* GeH$_4$ adsorbed on silicon (100)-(2×1) with one NH$_2$ and one H on every dimer, the NH$_2$ groups lined up on the same side of the row, molecular adsorbate, areal density 0.85 nm⁻²: r2SCAN+rVV10 E$_{def}$(surface) 0.01 eV, adsorbate deformation energy 0.00 eV, ΔE$_{int}$ of the deformed adsorbate and slab -0.20 eV, nonlocal correlation contribution to the adsorption energy (dispersion) -0.15 eV, ΔZPE of adsorption 0.03 eV, highest harmonic wavenumber of the adsorbate 2179 cm-1